Computed values

At the r2SCAN level, a free-standing [001] nanowire (d = 0.48 nm) of ditungsten nitride (W2N) (I4_1/amd) (12 atoms/cell, cell formula W8N4) (remark: magnetic here, unlike the bulk, perhaps spuriously) shows an average bond length change upon relaxation from the ideal cut of 1.2 % and a greatest width of the nanowire between atomic centres of 3.3 Å.